## Mg7BeS6Se2 (P3m1)
DFT (PBEsol) results
enthalpy of formation: -1.27 eV per atom

## CuW5 (P4/mmm)
DFT (PBEsol) results
average DOS within approximately ±0.2 eV of the Fermi level: 0.603 states/eV per atom

## L10 PtCo (P4/mmm), (001) biaxial strain, ε = -1.5%
DFT-LDA results
remark: doubtful
E_strain: 8.529 meV atom⁻¹

## FeAgI4 (C2)
DFT (PBEsol) results
total magnetic moment per atom: 0.00 μB/atom